Simulation summary

SOGGA predicts that Mg4La2PdPt [Amm2] has an enthalpy of formation of -0.55 eV per atom.